Computed values

At the DD-PBE0 on HSE06 geometries level, Ge on Zr's site next to Si on Zr's site in monoclinic ZrO2 [P21/c] (charge +1, spin 1/2, about C1 symmetry, nucleus: Zr with 7 O at 2.04 to 2.27 Å, 2.25 Å from the atom with the most spin) (remark: the isotropic part is numerically unsure by about 3 MHz; the isotropic part lacks core polarization) shows an isotropic hyperfine parameter a for zirconium-91 of 5.39 MHz.
According to LAK on r²SCAN geometries, an O atom (bonded to 2 Ga and 1 Zn; 3.99 Å from the defect) at interstitial H (charge -1; as H on metal; nearest metals Zn at 1.6 Å, Ga at 1.8 Å, Ga at 2.9 Å, Zn at 3.1 Å and Zn at 3.2 Å) in amorphous Ga-Zn-O with Ga:Zn = 2:1 (remark: such values missed their lab check; a learned potential made the glass; usually not the lowest form at this charge) has a ¹⁷O quadrupole coupling constant (C_Q) of -4.77 MHz.
According to HSE06 (partly with r²SCAN force constants) + T-matrix and Boltzmann transport, As substituting for O (As_O) in m-hafnium oxide (O_3c site, defect charge +1, As relaxed to an interstitial-like position next to the vacated site, n_def = 1×10²⁰ cm⁻³, without scattering by free carriers, averaged over x, y and z) (remark: the same calculation in r2SCAN missed its lab check on dopants that give free carriers; the defect's scattering is probably a little low; the host's anharmonic force constants fit less well than usual) has a reduction in lattice thermal conductivity at 300 K of 28 % and an increase in inverse thermal conductivity at 300 K of 30 m K/kW.
At the r2SCAN level, diffusion of the interstitial C along the coincidence interface of Al-terminated θ-CuAl2(001) with N-terminated WC-type TaN(0001) (matched at 3:15 surface cells, rotated by 15°, TaN strained by 0.1% and -3.7%) (remark: this method missed its lab check; an idealized interface; metastable, as the host can rebuild around the defect) shows a migration barrier along [010] of 1.44 eV, a migration barrier along [-100] of 1.44 eV, a lowest-direction migration energy relative to bulk of 0.59 eV and a migration barrier in the easiest direction minus the bulk's, plus the segregation energy of 0.06 eV.
At the optB88-vdW//rev-vdW-DF2 level, AlI3 on acac-covered Al-terminated θ-CuAl2(001) (2.2 acac per nm²) (1.83 nm² cell, acac: acetylacetonate) (remark: the same calculation in rev-vdW-DF2 missed its lab check on clean surfaces; the layer rearranges into a higher form than its reference, and a lower one may exist; an adsorbed state may be short-lived; the layer has a lower arrangement that the search missed; the clean surface's cell may differ in width) shows a ΔE_ads relative to the clean surface (positive = weaker adsorption) of 0.73 eV.
According to HSE06 on r²SCAN geometries, an O atom (bonded to 2 In and 2 Zn; 3.12 Å from the defect) at an O vacancy holding one H (charge +1; as H on metal; the missing O was bonded to 1 In, 1 Ga and 2 Zn; nearest metals Ga at 1.8 Å, Zn at 2.0 Å, In at 2.5 Å, Zn at 2.6 Å and Ga at 3.2 Å) in amorphous oxide with a metal composition of In:Ga:Zn = 1:1:4 (remark: such values missed their lab check; a learned potential made the glass; the sign means little, as η is near 1) has a ¹⁷O quadrupole coupling constant (C_Q) of 2.47 MHz.
According to r2SCAN, an O atom (bonded to 2 In and 2 Zn; to 2 In and 1 Zn without the defect; 2.65 Å from the defect) at interstitial H (charge -1; as H on metal; nearest metals In at 1.9 Å, Zn at 2.0 Å, In at 2.2 Å, In at 3.0 Å and In at 3.4 Å) in amorphous In-Zn oxide (In:Zn = 1:1) (remark: not checked against measurements; a learned potential made the glass; usually not the lowest form at this charge; includes a lasting rearrangement of the glass; without the cell's charged background, about 0.2 eV higher per unit of positive charge; with the core hole its sign may differ) has an O 1s BE shift (initial state only) vs. mean O BE of the defect-free film of -0.08 eV and an initial-state chemical shift of the O 1s XPS binding energy from the same atom's defect-free value of -0.08 eV.
According to LDA on r²SCAN+rVV10 geometries, an m-Hf0.5Zr0.5O2 (-111) slab in vacuum (P21/c, 6 cation layers) (Hf and Zr in alternate planes, bare, doped with 1 Mg for Hf and 1 O vacancy per 44 Å² cell, dopants in the middle layers) (remark: not checked against measurements) has a Mg dopant solution energy vs. rock-salt MgO taken in and monoclinic HfO2 expelled of 2.097 eV per Mg and an unsigned change in vacuum-level step relative to the undoped film of 0.14 eV.
According to r²SCAN+rVV10//rev-vdW-DF2, the reaction Ru(CH2CHCHCH2)(PhEt)* → Ru(cyclo[C(CH2CH2)CHCHCHCHCH])(CH2CHCHCH2)* + H* on Ru(10-15) precovered with 1.2 PhEt per nm² (1.69 nm² cell, PhEt: ethylbenzene) (remark: the same calculation in rev-vdW-DF2 missed its lab check on clean surfaces' barriers; the barrier may be too high, as the path starts above the reactants' lowest state) has an apparent activation barrier, referenced to the gas-phase reactant of -4.56 eV.
At the r2SCAN level, IrAl3 [No. 194] (Na3As structure, under uniaxial tensile stress along [2-1-10]) shows a transverse strain ε_⊥ orthogonal to [0001] and the load under an applied tensile strain of 1% of -0.7 % and a transverse strain ε_⊥ orthogonal to [0001] and the load under an applied tensile strain of 2.5% of -1.5 %.
At the r²SCAN+rVV10//rev-vdW-DF2 level, CH2NCHCH adsorbed on the Al-terminated Ni2Al3(10-11) surface (remark: the same calculation in rev-vdW-DF2 missed its lab check) shows a formation energy (gas-phase references: CH4, NH3, H2) of 2.95 eV.
According to r2SCAN, the Ru-O pair (Ru on Ir's site and O off-centre on a vacant Ir site) in Ir [Fm-3m] (108-site supercell) (remark: not checked against measurements; may include binding to the vacancy beside O; only an order of magnitude, with no vibrational entropy) has a log10 of the equilibrium association constant K = [XY]/([X][Y]) in dilute solution at 100 °C (pair and free-solute concentrations per host atom) of 3.7 and a log10 of the equilibrium association constant K = [XY]/([X][Y]) in dilute solution at 400 °C (pair and free-solute concentrations per host atom) of 2.3.
At the HSE06 level, Mo on Bi's site in BiSbTe3 [P2/m] (an ordered alloy) (remark: this method missed its lab check) shows a stable dopant charge state q (the only one) of 0.00 e.
According to HISS, interstitial nitrogen near the interface of SiO2 on Si3N4 (within amorphous Si3N4, 5.9 Å off interface 1, attached to 3 Si in charge state q = +1, to 3 Si in charge state q = -1) (remark: one site in one model; shallow levels aren't counted; the defect moves or rebonds away from this site) has a thermodynamically stable charge state with E_F at the valence band maximum of amorphous Si3N4 of 1 e and a thermodynamically stable charge state for E_F at the a-Si3N4 CBM of -1 e.
At the r²SCAN+rVV10 level, 3.7 HCl nm⁻² on initially bare 4H-SiC(11-20) (surface unit cell of 1.07 nm²) (remark: from a provisional projection) shows an arithmetic mean of the Cl-Si ICOHP over added Cl atoms bonded to 1 Si of -7.27 eV and an average Cl–Si ICOBI of added Cl atoms coordinated to 1 Si of 0.85.
According to r²SCAN ΔSCF on r²SCAN+rVV10 geometries, a surface Au atom (bonded to 9 Au, and to Ti of the adsorbate; level with the adsorbate-free surface's top heavy atom; one of 3 alike) beside the adsorbed product of the step TiCl4 → TiCl3* + Cl* on bare Au(111) surface (adsorbed at a surface density of 0.86 × 10¹⁴ per cm²) (remark: its lab check passed, but had no case like this; the real surface's full reconstruction is left out; the product may have lower forms) has an Au 4f7/2 binding energy (referenced to the Fermi level, calibrated to one measured line) of 83.78 eV, a gold 4f7/2 core-electron binding energy shift (ΔCEBE) from the same level in the substrate of -0.16 eV, an Au 4f7/2 XPS shift due to initial-state effects, measured from the substrate's own peak of -0.10 eV and a final-state contribution to the Au 4f7/2 core-level shift relative to the substrate peak of -0.06 eV.
At the r²SCAN+rVV10 level, the reaction Se-Se + CH3OH → Se-OCH3 + H-Se of one molecule with one Se-Se bond in amorphous GeSe2 (at one 2.38 Å bond picked for a low transition state, with the attacked Se bonded to 1 Ge and 1 Se, and the leaving Se to 1 Ge and 1 Se at an angle of 96° to the bond, with the molecule beside it, before it reacts) (remark: a learned potential made the glass) shows an atoms-in-molecules (AIM) charge on the Se undergoing attack of -0.24 e, a Bader charge q(Se) of the leaving atom of -0.29 e, an AIM charge on the oxygen atom from the reactant molecule of -1.16 e and a Bader charge of the transferred hydrogen of 0.59 e.
At the LAK on r²SCAN geometries level, a Ga atom (bonded to 4 O; to 5 O without the defect; 2.29 Å from the defect) at interstitial H (charge -1; as a hydroxyl; nearest metals Ga at 2.3 Å, In at 2.3 Å, In at 2.6 Å, In at 2.9 Å and Ga at 2.9 Å) in amorphous oxide with a metal composition of In:Ga:Zn = 3:2:1 (remark: such values missed their lab check; a learned potential made the glass; it may ionize in a larger cell; metals trap two of the electrons, and in HSE06 such forms are almost never as stable as charge +1) shows a ⁷¹Ga quadrupole coupling constant (C_Q) of 16.8 MHz.
At the r2SCAN level, a Zn atom (bonded to 4 O; 3.50 Å from the defect) at an O vacancy holding two H (charge +2; as one H on metal and a hydroxyl; the missing O was bonded to 2 In and 2 Zn; nearest metals Zn at 1.8 Å, In at 2.4 Å, In at 2.4 Å, Zn at 2.8 Å and Zn at 3.6 Å) in amorphous In-Zn-O with In:Zn = 1:5 (remark: such values missed their lab check; a learned potential made the glass) shows a ⁶⁷Zn NQCC (C_Q) of 14.1 MHz and an EFG tensor asymmetry of 0.33.
According to r2SCAN, an O atom (bonded to 2 In and 2 Zn; 2.76 Å from the defect) at interstitial H (charge -1; as H on metal; nearest metals Zn at 1.7 Å, In at 2.0 Å, Zn at 2.5 Å, In at 3.1 Å and In at 3.3 Å) in amorphous In-Zn-O with In:Zn = 2:1 (remark: such values missed their lab check; a learned potential made the glass; usually not the lowest form at this charge; includes a lasting rearrangement of the glass) has a ¹⁷O quadrupole coupling constant (C_Q) of -2.07 MHz and an EFG tensor asymmetry of 0.71.
At the r²SCAN ΔSCF level, an O atom (neighbours Ga at 1.94 Å (which has 4 O), Zn at 2.00 Å (5 O), Zn at 2.03 Å (4 O), In at 2.17 Å (5 O); 2.52 Å from the defect) at an O vacancy (charge +2; the missing O was bonded to 1 In, 1 Ga and 2 Zn; nearest metals Ga at 2.2 Å, Zn at 2.2 Å, Zn at 2.3 Å, In at 2.5 Å and Zn at 2.9 Å) in amorphous oxide with a metal composition of In:Ga:Zn = 1:3:6 (remark: not checked against measurements; a learned potential made the glass; without the cell's charged background, about 0.2 eV higher per unit of positive charge) shows an oxygen 1s core-level binding energy minus its mean value in the film without defects of 0.87 eV.
At the r2SCAN level, Pmc2₁ MgZnO2 with an Si-for-Mg substitution level of 3.12% (6.6×10²⁰ cm⁻³) (long-range-ordered alloy, regularly spaced neutral dopants, constrained to the pristine r2SCAN cell) (remark: not checked against measurements) shows a SOC-induced change in E_F − E_CBM (undoped host, rigid-band approximation, same electron concentration) of 0.000 eV.
At the rev-vdW-DF2 level, an ordered monolayer of the thiol C7H8S (R-SH → RS* + H*, R = benzyl, H* on a surface anion) on clean wurtzite ZnO(10-10) (remark: not checked against measurements; a small difference, which magnifies errors) shows a differential reaction energy per molecule from 2.39 to 2.98 molecules/nm² (negative = favorable) of -1.8 eV and a differential reaction energy per molecule from 2.98 to 3.98 molecules/nm² (negative = favorable) of -2.0 eV.
At the HSE06 on r²SCAN geometries level, a Zn atom (bonded to 4 O; 3.88 Å from the defect) at an O vacancy holding one H (charge +1; as H on metal; the missing O was bonded to 3 In and 1 Zn; nearest metals In at 2.0 Å, In at 2.3 Å, Zn at 2.6 Å, In at 2.7 Å and In at 3.6 Å) in amorphous In-Zn-O with In:Zn = 1:3 (remark: such values missed their lab check; a learned potential made the glass; the sign means little, as η is near 1) shows a ⁶⁷Zn NQCC (C_Q) of 23.3 MHz.
According to r²SCAN on HSE06 geometries, Mg at a substitutional site (Mg_Ge) in diamond-cubic germanium (at the measured lattice, charge -1, spin 1/2, about Cs symmetry, nucleus: Ge with 4 Ge at 2.45 Å, 3.88 Å from the atom with the most spin, mean of 2 alike) (remark: not fully relaxed; probably depends on the cell's size; sensitive to the k-mesh; the isotropic part lacks core polarization) has an isotropic ⁷³Ge hyperfine constant of -3.38 MHz and a ⁷³Ge anisotropic hf coupling A_aniso (A∥ = A_iso + 2A_aniso) of -2.04 MHz.
According to LAK on r²SCAN geometries, an O atom (bonded to 2 In and 1 Zn; 3.60 Å from the defect) at interstitial H (charge -1; as a hydroxyl; nearest metals In at 2.5 Å, In at 2.5 Å, Zn at 2.5 Å, In at 2.8 Å and In at 3.0 Å) in amorphous In-Ga-Zn oxide (In:Ga:Zn = 4:1:1) (remark: such values missed their lab check; a learned potential made the glass; metals trap two of the electrons, and in HSE06 such forms are almost never as stable as charge +1; includes a lasting rearrangement of the glass; the sign means little, as η is near 1) has a ¹⁷O quadrupole coupling constant (C_Q) of -5.11 MHz.
At the RPBE//rev-vdW-DF2 level, the reaction Co(CO)* → Co* + CO* on Si-terminated CoSi2(111) precovered with 16.1 Si per nm² (1.12 nm² surface supercell) (remark: the saddle has no imaginary mode on a rigid slab; the top lies below the separated reactants or products) shows a ΔE_a,app (covered − clean), with gas-phase reference states of 0.96 eV.
According to transition-state theory on rev-vdW-DF2//r²SCAN+rVV10, the reaction N-SiH2(NHtBu)* + NH2 → N-SiH2(NH2)* + NHtBu (ligand's substitution by a radical; following N-H* + SiH2(NHtBu)2 → N-SiH2(NHtBu)* + tBuNH2; the grafted Si is bonded to one NH of the surface) on β-Si3N4(0001) substrate with reactive-site densities of 6.0 NH2/nm² and 6.0 NH/nm² (surface cell area 1.50 nm²) (remark: not checked against measurements; a barrierless path may exist) has a log10 of the number of barrier crossings per second per free site from the gas at 1 Torr, 100 °C of 5.1, a log10 of the number of barrier crossings per second per free site from the gas at 1 Torr, 200 °C of 4.5, a log10 of the number of barrier crossings per second per free site from the gas at 1 Torr, 300 °C of 4.1 and a log10 of the number of barrier crossings per second per free site from the gas at 1 Torr, 400 °C of 3.9.
According to ωB97M-V/SMD//B3LYP-D4, the first transition state in the aqueous cleavage of the Si-H bond of Si(SiH3)3-H (a cluster model of silicon) by HF (6 further explicit waters, etchant at 1 mol/L, associative path; at this point: Si-F forms and 2 H transfers) has a Wiberg bond index of the Si–H bond to the leaving group of 0.88, a central Si atomic charge (IAO) of 0.33 e, a partial charge on the leaving hydrogen from intrinsic atomic orbital analysis of -0.16 e and a forming-bond Si–F Wiberg index of 0.25.
According to r²SCAN molecular dynamics, the In recoil in InGaAs2 (CuAu-ordered ZB, knock-on atom with 4 As neighbours, 144-atom box at 0 K, recoil direction [0.59 -0.24 1], 47° off the nearest bond, undeflected path passing 1.1 Å from the As atom 4.7 Å ahead, single 13.1 eV recoil run) has a kinetic energy of the primary knock-on atom at 7.61 fs of 12.58 eV, a kinetic energy of the primary knock-on atom at 10.05 fs of 12.24 eV, a kinetic energy of the primary knock-on atom at 15.06 fs of 11.34 eV, a kinetic energy of the primary knock-on atom at 22.98 fs of 9.82 eV, a kinetic energy of the primary knock-on atom at 34.41 fs of 8.44 eV and a kinetic energy of the primary knock-on atom at 49.86 fs of 6.99 eV.
According to RPBE on r²SCAN geometries, Na substituting for W in amorphous W39Si23N38 (site average) (remark: not checked against measurements; a learned potential made the glass; some hops differ from the host atom's; only 2 sites gave a value; sites were chosen for an easy hop of the host's atom) has an E_b(solute–V_W), neighbouring pair, positive for attraction of -0.18 eV and a ΔQ relative to W self-diffusion (ΔE_m − E_b, vacancy mechanism, E_b > 0 for attraction) of -0.89 eV.
At the HSE06 on r²SCAN geometries level, an In atom (with a share of the trapped electrons; neighbours O at 2.12, 2.18, 2.21 and 2.23 Å; nearest metal Ga at 2.61 Å; 1.56 Å from the defect) at an O vacancy with one H 4.2 Å away (charge -1; as H on metal; the missing O was bonded to 2 In and 2 Ga; the metals nearest to the vacant site are In at 1.6 Å, Zn at 1.8 Å, Ga at 1.9 Å, Ga at 3.1 Å and Ga at 3.6 Å) in amorphous oxide with a metal composition of In:Ga:Zn = 2:3:1 (remark: such values missed their lab check, which had only other elements; a learned potential made the glass; it may ionize in a larger cell; metals trap two of the electrons, and in HSE06 such forms are almost never as stable as charge +1) shows a ¹¹⁵In quadrupole coupling C_Q (eQV_zz/h) of -211 MHz and an EFG tensor asymmetry of 0.84.